At the MS-B86bl level, a Ta-for-Nb substitution in NbW2Mo (space group Fm-3m, #225) (with 25% tantalum) shows a density of states within about 0.4 eV of the Fermi energy of 0.432 states/eV per atom.
According to optB88-vdW, ordered RbTe0.5Se0.5S2 (space group P1, #1) has an enthalpy of formation of -0.66 eV per atom.
At the OFR2 level, a neutral C vacancy (site 1 of 3) in Hf4TaC5 (space group R-3m, #166) (calculated in a cell of 30 atoms) shows a density of states within about 0.4 eV of the Fermi energy of 0.223 states/eV per atom.
According to PET-OMat-S (machine-learned potential), Ni substituting for Zn (site 1 of 3) in Sr2Pt3Zn4In (space group C222) (1 in 12) has a substitutional energy of 1.01 eV.
According to HSE06+D3(BJ), an Ir-for-Cu substitution in CuC2N3 (space group Cmcm, #63) (with 16.7% iridium) has a theoretical energy separation between the highest filled and lowest empty states of 1.031 eV, a net μ_spin per cell of 2 μB and a maximum site-projected spin moment of 0.983 μB.
At the vdW-DF-cx level, GeHfO3 (space group R3m) shows a theoretical widest DOS gap near the Fermi level EF of 3.592 eV and a theoretical energy separation between the highest filled and lowest empty states of 3.592 eV.
According to BEEF-vdW, Sc4Rh2CoPd (space group C2/m, #12) has a density of states within about 0.4 eV of the Fermi energy of 0.604 states/eV per atom.
At the DFT-r2SCAN level, a (010)-oriented film of Hf5TaC6 (approximately 15 Å thick, {110} in cubic notation, with boron replacing the outermost carbon) shows a work function of 4.22 eV.